First-principles data

When NiPd (P-3m1) is calculated with MACE-MPA-0 (machine-learned potential), the elastic modulus C44 is 54.17 GPa. When SnZnSe2 (No. 160) is calculated with PET-MAD-S 1.6+D3(BJ) (machine-learned potential), the elastic modulus C44 is 10.81 GPa and the Voigt-Reuss-Hill Poisson ratio ν_VRH is 0.249. We ran SevenNet-0 (machine-learned potential) on Mn4Si3Ge (No. 146) and found that its elastic modulus C44 is 58.86 GPa and its Voigt-Reuss-Hill Poisson ratio ν_VRH is 0.327. We ran r²SCAN+rVV10 on CaPb3I8 (No. 164) and found that its elastic modulus C44 is 6.27 GPa, its maximum zone-centre vibrational frequency of the computational cell is 176.8 cm-1, its mixing energy relative to PbI2 and CaI2 in the P-3m1 structure is -0.008 meV/atom and its Voigt-Reuss-Hill Poisson ratio ν_VRH is 0.281. When Ga4In4AsP3Sb4 (No. 156) is calculated with PET-OMat-S+D3(BJ) (machine-learned potential), the elastic modulus C44 is 21.30 GPa, the maximum zone-centre vibrational frequency of the computational cell is 330.4 cm-1, the mixing energy relative to GaInAsSb and GaInPSb in the P3m1 structure is 0.162 meV/atom, the Voigt-Reuss-Hill Poisson ratio ν_VRH is 0.288, the HV (empirical estimate) is 4.073 GPa and the speed of sound (longitudinal, polycrystalline) is 4.154 km s⁻¹. When VReB4 (No. 187) is calculated with MACE-MPA-0 (machine-learned potential), the elastic modulus C44 is 154.1 GPa. When InGaSeTe (No. 156) is calculated with PET-MAD-S 1.6+D3(BJ) (machine-learned potential), the elastic modulus C44 is 10.01 GPa. We ran PET-OMat-S (machine-learned potential) on PbSnSTe (No. 160) and found that its elastic modulus C44 is 11.65 GPa, its Voigt-Reuss-Hill Poisson ratio ν_VRH is 0.336, its speed of sound (longitudinal, polycrystalline) is 2.747 km s⁻¹, its transverse wave speed cT in a polycrystalline solid is 1.364 km s⁻¹ and its Debye characteristic temperature from elastic data is 146.7 K. When Sc4InGaAl2O12 (No. 146) is calculated with MACE-MPA-0+D3(BJ) (machine-learned potential), the elastic modulus C44 is 88.07 GPa, the maximum zone-centre vibrational frequency of the computational cell is 700.8 cm-1, the mixing energy relative to Sc2InAlO6 and Sc2GaAlO6 in the R3 structure is -7.930 meV/atom, the Voigt-Reuss-Hill Poisson ratio ν_VRH is 0.289, the speed of sound (longitudinal, polycrystalline) is 7.952 km s⁻¹ and the transverse wave speed cT in a polycrystalline solid is 4.334 km s⁻¹. When Ti3Pt3GeSi2 (No. 189) is calculated with PET-OMat-S (machine-learned potential), the elastic modulus C44 is 82.42 GPa, the maximum zone-centre vibrational frequency of the computational cell is 404.1 cm-1, the Voigt-Reuss-Hill Poisson ratio ν_VRH is 0.338, the speed of sound (longitudinal, polycrystalline) is 5.009 km s⁻¹, the transverse wave speed cT in a polycrystalline solid is 2.479 km s⁻¹ and the Debye characteristic temperature from elastic data is 332.7 K. When Ga4TeSe3 (P3m1) is calculated with PET-OMat-S+D3(BJ) (machine-learned potential), the elastic modulus C44 is 8.62 GPa. When Fe2Co3Ni3 (P4mm) is calculated with SevenNet-l3i5 (machine-learned potential), the elastic modulus C44 is 118.5 GPa. We ran SevenNet-l3i5 (machine-learned potential) on Cd5S2SeTe2 (No. 160) and found that its elastic modulus C44 is 12.38 GPa, its Voigt-Reuss-Hill Poisson ratio ν_VRH is 0.351, its speed of sound (longitudinal, polycrystalline) is 3.380 km s⁻¹, its transverse wave speed cT in a polycrystalline solid is 1.619 km s⁻¹ and its Debye characteristic temperature from elastic data is 173.1 K. We ran PET-OMat-S+D3(BJ) (machine-learned potential) on K2Ag2TiTe4 (P42/mcm) and found that its elastic modulus C44 is 5.79 GPa, its maximum zone-centre vibrational frequency of the computational cell is 273.6 cm-1, its Voigt-Reuss-Hill Poisson ratio ν_VRH is 0.327, its speed of sound (longitudinal, polycrystalline) is 2.739 km s⁻¹, its transverse wave speed cT in a polycrystalline solid is 1.388 km s⁻¹ and its Debye characteristic temperature from elastic data is 147.3 K. We ran PET-OMat-S (machine-learned potential) on ZrMoN2 (No. 187) and found that its elastic modulus C44 is 156.3 GPa. We ran MACE-MPA-0 (machine-learned potential) on AlInO3 (R3c) and found that its elastic modulus C44 is 84.39 GPa, its Voigt-Reuss-Hill Poisson ratio ν_VRH is 0.269, its speed of sound (longitudinal, polycrystalline) is 6.954 km s⁻¹, its transverse wave speed cT in a polycrystalline solid is 3.909 km s⁻¹ and its Debye characteristic temperature from elastic data is 590.3 K.